Computed values

formula	space group	method	result
Zr(C2O4)(OH)2	C2/c	r2SCAN shifted to the HSE06 gap	refractive index at long wavelengths 1.75; electronic permittivity 3.07; refractive index at 589 nm 1.78; birefringence at long wavelengths 0.213; birefringence at 589 nm 0.229; Abbe number 43
C18H12N6	P-1	r2SCAN+rVV10 shifted to the HSE06 gap	refractive index at long wavelengths 1.88; electronic permittivity 3.53; refractive index at 589 nm 1.95; birefringence at long wavelengths 0.461; birefringence at 589 nm 0.522; Abbe number 18
lanthanum bismuth rhodium oxide (La2BiRhO6)	P21/c	r2SCAN shifted to the HSE06 gap+SOC	refractive index at long wavelengths 2.51; electronic permittivity 6.29; refractive index at 589 nm 2.73; birefringence at long wavelengths 0.101; birefringence at 589 nm 0.135; onset of direct absorption at 1 per μm 2.61 eV
C14H13N3O	P21	r2SCAN+rVV10 shifted to the HSE06 gap	refractive index at long wavelengths 1.81; electronic permittivity 3.29; refractive index at 589 nm 1.88; birefringence at long wavelengths 0.280; birefringence at 589 nm 0.330; Abbe number 16